Simulation summary

Calculations on the ligand transfer F* + Si(CH3)4 → CH3* + SiF(CH3)3, which hands CH3 to a top Ca atom (originally bonded to 7 F) on CaF2(111) (1.52 nm² cell) with r2SCAN+rVV10 yield a new C–Ca bond length in the product of 2.71 Å.